Simulation summary

We ran DFT (PBEsol) on a neutral Si vacancy (next to 4 Mo, 2 Si and 4 Ta) in Ta2WMo2Si3 in C2/c (32-atom cell) and found that its D(E) averaged from about 0.4 eV below to about 0.4 eV above E_F is 0.545 states/eV per atom.
When TaSn2S2Se4 in P3m1 is calculated with optB88-vdW, the D(E) averaged from about 0.4 eV below to about 0.4 eV above E_F is 0.271 states/eV per atom.
We ran DFT (PBEsol) on Ru replacing Rh in ThCr2Si2-type BaRh2As2 (dopant: Ru, 25%) and found that its D(E) averaged from about 0.4 eV below to about 0.4 eV above E_F is 0.549 states/eV per atom.
When Fe2Co3Pt5 in P4/mmm is calculated with MS-B86bl, the D(E) averaged from about 0.4 eV below to about 0.4 eV above E_F is 0.732 states/eV per atom, the spin polarization around the Fermi energy is -43.52 % and the highest spin magnetic moment among all atomic sites is 3.098 Bohr magnetons.
When Nb2VS6 in Cm is calculated with r2SCAN+rVV10, the D(E) averaged from about 0.4 eV below to about 0.4 eV above E_F is 0.298 states/eV per atom, the spin polarization around the Fermi energy is -57.22 % and the highest spin magnetic moment among all atomic sites is 1.389 Bohr magnetons.
When Si replacing Ga in Ti2GaC MAX phase in P63/mmc (on 1 of 8 sublattice sites) is calculated with DFT (PBEsol), the D(E) averaged from about 0.4 eV below to about 0.4 eV above E_F is 0.361 states/eV per atom.
When a neutral Sc-site vacancy (5-fold site) in Sc8P3Te3S in R-3m (30 atoms per supercell) is calculated with rev-vdW-DF2, the D(E) averaged from about 0.4 eV below to about 0.4 eV above E_F is 0.549 states/eV per atom.
We ran DFT (PBEsol) on Rh2AuIn in P4/mmm and found that its D(E) averaged from about 0.4 eV below to about 0.4 eV above E_F is 0.844 states/eV per atom.
When Se replacing As (next to 6 In) in In5AlAs3Sb3 in Amm2 (on 1 of 12 sublattice sites) is calculated with HSE06 hybrid DFT, the D(E) averaged from about 0.4 eV below to about 0.4 eV above E_F is 0.306 states/eV per atom.
When Ta replacing Nb in Nb2Cr3Fe in R-3m (on 1 of 8 sublattice sites) is calculated with HSE06 hybrid DFT, the D(E) averaged from about 0.4 eV below to about 0.4 eV above E_F is 0.379 states/eV per atom, the spin polarization around the Fermi energy is 19.13 %, the net spin magnetisation per cell is 17.1 Bohr magnetons and the highest spin magnetic moment among all atomic sites is 3.043 Bohr magnetons.
When TiNi6Zn in P4/mmm is calculated with DFT (PBEsol), the D(E) averaged from about 0.4 eV below to about 0.4 eV above E_F is 0.964 states/eV per atom, the spin polarization around the Fermi energy is -18.16 % and the highest spin magnetic moment among all atomic sites is 0.176 Bohr magnetons.
When Zr substituting for Sc in Sc2Si3 in Fdd2 (1 in 12) is calculated with rev-vdW-DF2, the D(E) averaged from about 0.4 eV below to about 0.4 eV above E_F is 0.379 states/eV per atom.
When MnIr2Al3 in P4/mmm is calculated with LDA+SOC, the D(E) averaged from about 0.4 eV below to about 0.4 eV above E_F is 0.389 states/eV per atom, the highest spin magnetic moment among all atomic sites is 2.129 Bohr magnetons and the largest orbital moment magnitude on any atom is 0.048 Bohr magnetons.
We ran HSE06 hybrid DFT on a neutral W-site vacancy (site 1 of 2) in W2MoAl3N6 in P3m1 (48 atoms per supercell) (remark: doubtful: the cells may differ in a second way, such as a distortion that only some of them made, so their differences needn't come from the stated change) and found that its D(E) averaged from about 0.4 eV below to about 0.4 eV above E_F is 0.172 states/eV per atom, its spin polarization around the Fermi energy is -11.85 %, its net spin magnetisation per cell is 1.372 Bohr magnetons and its highest spin magnetic moment among all atomic sites is 0.421 Bohr magnetons.
We ran r2SCAN meta-GGA on a neutral Ti-site vacancy (site 1 of 2) in Ti4SnBiN2 in P-6m2 (32 atoms per supercell) and found that its D(E) averaged from about 0.4 eV below to about 0.4 eV above E_F is 0.604 states/eV per atom.
When CrB-type MnB is calculated with DFT (PBEsol), the D(E) averaged from about 0.4 eV below to about 0.4 eV above E_F is 0.669 states/eV per atom, the spin polarization around the Fermi energy is 25.64 % and the highest spin magnetic moment among all atomic sites is 1.661 Bohr magnetons.
We ran r2SCAN+rVV10 on Co replacing Ge in TaGe2 in P3212 (on 1 of 18 sublattice sites) and found that its D(E) averaged from about 0.4 eV below to about 0.4 eV above E_F is 0.311 states/eV per atom, its spin polarization around the Fermi energy is -9.10 %, its net spin magnetisation per cell is 1.746 Bohr magnetons and its highest spin magnetic moment among all atomic sites is 1.717 Bohr magnetons.
We ran optB86b-vdW on a neutral Ni-site vacancy (site 1 of 3) in VNi7 in P-6m2 (24 atoms per supercell) and found that its D(E) averaged from about 0.4 eV below to about 0.4 eV above E_F is 1.484 states/eV per atom, its spin polarization around the Fermi energy is -7.82 %, its net spin magnetisation per cell is 1.478 Bohr magnetons and its highest spin magnetic moment among all atomic sites is 0.184 Bohr magnetons.
We ran r2SCAN+D3(BJ)-ATM+SOC on Hf6N2O in P-31m and found that its D(E) averaged from about 0.4 eV below to about 0.4 eV above E_F is 0.591 states/eV per atom.
We ran DFT-LDA on Y2Ni4CuAs3 in P-4m2 and found that its D(E) averaged from about 0.4 eV below to about 0.4 eV above E_F is 0.576 states/eV per atom.
When delafossite PtCoO2 is calculated with BLYP (remark: doubtful: the average over energy may be far from the value at the Fermi level itself, and can even change the other way), the D(E) averaged from about 0.4 eV below to about 0.4 eV above E_F is 0.245 states/eV per atom.
We ran DFT (PBEsol) on neutral N on the Zn site in Ti3ZnN in P63/mmc (30 atoms per supercell) and found that its D(E) averaged from about 0.4 eV below to about 0.4 eV above E_F is 0.580 states/eV per atom.
We ran HSE06 hybrid DFT on Cs replacing Ba in Ba2Zn6Sn3 in P31m (on 1 of 6 sublattice sites) and found that its D(E) averaged from about 0.4 eV below to about 0.4 eV above E_F is 0.208 states/eV per atom.
When Pt replacing Pd in Hf4PdGa in P4/mcc (on 1 of 4 sublattice sites) is calculated with HSE06 hybrid DFT, the D(E) averaged from about 0.4 eV below to about 0.4 eV above E_F is 0.809 states/eV per atom.